formula, case, method, mean outward relaxation of the nearest neighbours around the defect [Å], maximum change in position of a host atom [Å]
alpha-CuInSe₂, "neutral vacant copper site, 32-atom simulation cell", GGA-PBEsol, -0.115, 0.117